Computed values

## monoclinic VPd₂ (space group C2/m, monoclinic)
AM05 results
electronic density of states near the Fermi level (within about 0.4 eV): 0.860 states/eV per atom

## trigonal La₂SnI₂ (space group P3̄m1, trigonal), 2D slab, 1-layer slab
LAK results
remark: doubtful: it includes the strain energy of another functional's geometry
E_form: -1.45 eV/atom

## HfNH (space group F-43m), (110) surface, 5.2 Å film
HSE06 results
computed band gap: 2.19 eV

## monoclinic CuIn₂Sn₂ (space group C2/c, monoclinic), (110)-oriented surface, 11.2 Å thick film
vdW-DF3-opt2 results
remark: doubtful
electronic density of states near the Fermi level (within about 0.2 eV): 0.417 states/eV per atom

## rhombohedral Ba₂AgO₂F (space group R3̄m, rhombohedral)
HSE06 results
cell volume per atom: 22.8 Å3/atom

## rhombohedral MgIn₂SnO₆ (space group R3, rhombohedral), neutral xenon interstitial, simulation box of 40 atoms
GW (G0W0@r2SCAN) results
computed widest band gap in the vicinity of the Fermi level: 3.013 eV
computed E_LUMO − E_HOMO: 3.013 eV

## monoclinic PdP₂S₆ (space group C2, monoclinic), 2D slab, 1-layer slab
HSE06+D3 results
computed band gap: 1.56 eV

## VNi2Ga (space group I4/mmm), (100) surface, 5.9 Å film
HSE06 results
electronic density of states near the Fermi level (within about 0.2 eV): 0.540 states/eV per atom

## orthorhombic BaMnN₃ (space group Cmcm, orthorhombic), (100)-oriented surface, 4.2 Å thick film
r2SCAN results
electronic density of states near the Fermi level (within about 0.2 eV): 0.351 states/eV per atom

## orthorhombic Rb₂PdP₂ (space group Cmcm, orthorhombic), neutral phosphorus self-interstitial, simulation box of 30 atoms
RS-DDH results
computed widest band gap in the vicinity of the Fermi level: 1.179 eV
computed E_LUMO − E_HOMO: 1.179 eV
total magnetic moment per cell: 1 μB
largest on-site spin moment: 0.217 μB

## Sr6GeN2 (space group C2/m)
rev-vdW-DF2 results
remark: doubtful: it includes the strain energy of another functional's geometry
E_form: -0.56 eV/atom

## Na6AsBi (space group P-6m2)
HSE06 results
computed direct band gap: 0.269 eV

## tetragonal ordered CaIn₀.₅Ga₀.₅N (space group P4mm, tetragonal)
MVS results
electronic density of states near the Fermi level (within about 0.4 eV): 0.095 states/eV per atom

## Sc5Cu4Al, (101) film, about 13 Å thick ({510} on the underlying cubic axes), with Ag for the outermost Cu
PBEsol results
work function: 3.67 eV

## Rb2MgZnAu2Te4 (space group C222)
HSE06 results
E_form: -0.77 eV/atom

## LuPdAl (space group P31m)
r2SCAN results
cell length a: 7.129 Å
unit cell dimension c: 3.866 Å

## RbCl2F (space group Cm), (010) surface, 9.2 Å film
LDA results
remark: doubtful: it includes the strain energy of another functional's geometry
surface energy: 0.17 J m-2

## tetragonal La₂Pt₃Al₄Sn (space group P4̄m2, tetragonal), substitutional gallium impurity at the tin site, 1 in every 4 substituted
PBEsol results
electronic density of states near the Fermi level (within about 0.4 eV): 0.609 states/eV per atom

## monoclinic NiWO₄ (space group P2/c, monoclinic), (010)-oriented surface, 11.2 Å thick film
HSE06 results
remark: not the ground state
valence band maximum below the vacuum level: 9.07 eV

## rhombohedral RbCl (space group R3m, rhombohedral), substitutional cesium impurity at the rubidium site (site 1 of 2), 1 in every 14 substituted
r2SCAN results
substitutional energy: 0.02 eV

## tetragonal Cd₂Hg₅Te₇ (space group I4̄m2, tetragonal), neutral mercury-on-tellurium antisite (site 2 of 4), simulation box of 28 atoms
r2SCAN results
average outward breathing displacement of the defect's nearest neighbours: 0.029 Å
maximum displacement of a host atom from its unrelaxed position: 0.190 Å

## monoclinic La₂Cu₅PdAl (space group Cm, monoclinic)
PET-OMat-S (machine-learned potential) results
bulk modulus K: 81 GPa

## tetragonal YAu₂Si₂ (space group I4/mmm, tetragonal), substitutional indium impurity at the silicon site, 1 in every 10 substituted
AM05 results
remark: doubtful: it includes the strain energy of another functional's geometry
substitutional energy: 0.77 eV

## tetragonal Mg₃Ir₂Ag (space group P4/mmm, tetragonal)
PBEsol results
electronic density of states near the Fermi level (within about 0.2 eV): 0.328 states/eV per atom
Voigt–Reuss–Hill shear modulus: 54.71 GPa
Hill-averaged Young's modulus: 142.2 GPa
C11: 158.3 GPa
C12: 112.5 GPa
C13: 89.25 GPa

## orthorhombic BaPtAl₂ (space group Cmcm, orthorhombic), (001)-oriented surface, 3.7 Å thick film
rMS-RPBEl results
work function: 3.13 eV

## In2AlSb3 (space group P1), Zn substituting for Al, 1 in 6
HSE12s results
electronic density of states near the Fermi level (within about 0.4 eV): 0.336 states/eV per atom

## tetragonal MgZn₂SSe₂ (space group I4̄m2, tetragonal), (100)-oriented surface, 4.0 Å thick film
LDA results
valence band maximum below the vacuum level: 6.25 eV

## cubic RhP₃ (space group Im3̄, cubic), substitutional silver impurity at the rhodium site, 1 in every 8 substituted
PBEsol results
substitutional energy: 3.88 eV

## hexagonal TbPtP (space group P6̄m2, hexagonal)
LDA+U results
magnetic moment: 2.04 μB/atom

## rhombohedral ordered ZnAl₁.₅Ga₀.₅Se₄ (space group R3̄m, rhombohedral)
MACE-MPA-0+D3(BJ) (machine-learned potential) results
cell volume per atom: 21.0 Å3/atom

## orthorhombic Bi₂SSe₂ (space group Pnma, orthorhombic), (001)-oriented surface, 11.2 Å thick film
HSE06 results
computed band gap: 1.83 eV

## CuGeAsS (space group R3m)
r2SCAN+D3(BJ)+SOC results
electronic density of states near the Fermi level (within about 0.4 eV): 0.084 states/eV per atom